Calculated properties

r²SCAN predicts that hexagonal C$_8$F (P$\bar{6}$m2) has a bulk modulus K of 141 GPa. r2SCAN+rVV10 gives InMo3Te3 (P63/m) a bulk modulus K of 42 GPa. r²SCAN predicts that monoclinic Cu$_2$HgSnSe$_2$S$_2$ (C2) has a bulk modulus K of 65 GPa. r²SCAN gives Hf3TaN4 (Pm-3m) a bulk modulus K of 298 GPa. r2SCAN+U predicts that CuO (P42/m) has a bulk modulus K of 179 GPa. r2SCAN+U gives SrCrF4 (I4/mcm) a bulk modulus K of 72 GPa. r²SCAN predicts that rhombohedral CoRuSi$_2$ (R3) has a bulk modulus K of 219 GPa. r²SCAN predicts that rhombohedral Mg$_3$AlHfTi$_3$N$_8$ (R$\bar{3}$m) has a bulk modulus K of 231 GPa. r2SCAN+rVV10 gives cubic CuGa$_2$ (Fm$\bar{3}$m) a bulk modulus K of 97 GPa. r²SCAN predicts that tetragonal CsLiS (P4/nmm) has a bulk modulus K of 23 GPa. r²SCAN predicts that tetragonal Sc$_6$Ir$_{12}$Ga$_2$Al$_3$Sn (P4/mmm) has a bulk modulus K of 209 GPa. r2SCAN+rVV10 gives Be3P2 (I-42d) a bulk modulus K of 95 GPa. r²SCAN predicts that rhombohedral Li$_6$Mg$_2$SnS$_6$ (R$\bar{3}$) has a bulk modulus K of 53 GPa. r²SCAN gives tetragonal CuZnFe$_2$S$_4$ (I$\bar{4}$2m) a bulk modulus K of 78 GPa. r²SCAN gives triclinic WSb$_2$O$_6$ (P$\bar{1}$) a bulk modulus K of 54 GPa. r²SCAN gives trigonal Lu$_2$HfN$_3$ (P$\bar{3}$m1) a bulk modulus K of 219 GPa. r²SCAN gives tetragonal LiAg$_3$ (I4/mmm) a bulk modulus K of 76 GPa. r2SCAN+rVV10 predicts that monoclinic BaTe$_2$O$_4$F$_2$·H$_2$O (C2/c) has a bulk modulus K of 37 GPa. GGA-PBEsol gives hexagonal Ti$_4$SiC$_3$ (P6$_3$/mmc) a bulk modulus K of 210 GPa. r²SCAN gives half-Heusler NbIrGe (F-43m) a bulk modulus K of 206 GPa. r²SCAN gives monoclinic ordered Sn$_{0.5}$Ge$_{0.5}$Se (Cm) a bulk modulus K of 32 GPa. r²SCAN predicts that rhombohedral NaPbZrVO$_6$ (R3m) has a bulk modulus K of 111 GPa. r²SCAN predicts that rhombohedral MgZrO$_3$ (R3c) has a bulk modulus K of 161 GPa. r²SCAN gives ZrCoGe (P-62m) a bulk modulus K of 150 GPa. r2SCAN+rVV10 gives Y4CoAl3W4O24 (P1) a bulk modulus K of 197 GPa. r2SCAN+U predicts that orthorhombic Cs$_2$Li$_3$VO$_4$ (Ibam) has a bulk modulus K of 49 GPa. r²SCAN gives rhombohedral ordered ScZr$_{0.5}$Ti$_{0.5}$N$_2$ (R$\bar{3}$m) a bulk modulus K of 242 GPa. r²SCAN gives monoclinic CuTa$_2$O$_6$ (P2$_1$/c) a bulk modulus K of 193 GPa. r2SCAN+D4 gives trigonal Nb$_3$TeBr$_3$Cl$_4$ (P3m1) a bulk modulus K of 23 GPa. r²SCAN gives tetragonal LiCa$_2$NiN$_2$ (P4$_2$/mnm) a bulk modulus K of 83 GPa. r²SCAN predicts that orthorhombic KPbSb (Pnma) has a bulk modulus K of 13 GPa. r²SCAN predicts that PbSn2O6 (P321) has a bulk modulus K of 169 GPa.